DFT results

Calculations on the reaction Ir(C2H4)2(acac)* + H* → Ir(C2H4)2* + Hacac* on Ir(100) (Hacac: acetylacetone (enol), acac: acetylacetonate) with rev-vdW-DF2 (remark: this method missed its lab check; the saddle is only one stage's, and another may be higher; DFT didn't follow the whole path; an earlier saddle may be higher) yield an activation energy E<sub>a</sub> (reference: reactants adsorbed separately) of 0.91 eV.
With r2SCAN+rVV10//rev-vdW-DF2, we obtain for the step in which surface-bound cyclopentadienyl reacts with one O adatom to leave the CCHCHCHCH ring and OH bound to Rh(100) (remark: the same calculation in rev-vdW-DF2 missed its lab check) an activation energy E<sub>a</sub> (reference: reactants adsorbed separately) of 1.32 eV.